First-principles data

Within r2SCAN+rVV10, CaPb2SnSe4 [P2/m] is found to have a VB1–VB2 splitting of 1.92 eV.
Tl2CuSbS4 [I-4] was studied in r2SCAN+rVV10, where its VB1–VB2 splitting equals 0.77 eV.
Within r2SCAN+rVV10, C13H12N2O2 [Cc] is found to have a VB1–VB2 splitting of 0.00 eV.
Sr3Sn2O7 [I4/mmm] was studied in r2SCAN, where its VB1–VB2 splitting equals 0.03 eV.